DFT results

Compound  Space group  Case  Method  Density of states within about 0.4 eV of the Fermi level [states/eV per atom]
Ta5WAl2C4  P-3m1, #164  neutral W antisite on the Ta site (site 3 of 3), 48 atoms per supercell  OFR2  0.337